Simulation summary

- half-Heusler HfPdSn: GW (G0W0@r2SCAN) quasiparticle weight at valence top 0.77, quasiparticle weight at conduction bottom 0.76